First-principles data

cubic CoSi₂(110) on a cubic SiC₂N₄(110) substrate by r2SCAN+rVV10 (remark: this method failed a lab check: work of separation) => work of separation per unit area 0.73 J m-2
PtTeS on Mo0.75W0.25S2 by r2SCAN+rVV10 with HSE06 band edges (remark: this method failed a lab check: barrier for holes) => barrier height for holes going from Mo₀.₇₅W₀.₂₅S₂ to PtTeS 0.282 eV
interface between Rh₂Ge and InAs(110) by r2SCAN with HSE06 band edges (remark: this method failed a lab check: a barrier's change between two contacts on one III–V crystal; this method failed a lab check: a barrier's change between two nitrides or other such compounds on Si or Ge) => Ec − EF at the interface -0.34 eV, EF − Ev at the interface 0.59 eV
hexagonal NiAs(101̄1) on a monoclinic In₂Ge₂O₇(111) substrate by r2SCAN+rVV10 => shortest interatomic distance across the interface 1.91 Å, interface dipole -0.28 eV